DFT results

| compound | case | functional | remark | minimum Hf–O bond length [Å] | d_max(Hf–O) [Å] | Hf–F bond length to the adsorbate [Å] |
|---|---|---|---|---|---|---|
| aminated (001)-oriented monoclinic HfO2 with surface densities of 3.8 nm⁻² for bridging NH2 and 3.8 nm⁻² for bridging OH | surface Hf atom (bonded to 6 O, and to F of the adsorbate; 1.6 Å below the adsorbate-free surface's top heavy atom) beside reacted NF3 (split into F2N (on N) and F (on Hf)), adsorbate coverage of 0.95 per nm² | r²SCAN+rVV10 | the surface is metastable, as it has a lower form; other products may be lower | 2.01 | 2.26 | 2.17 |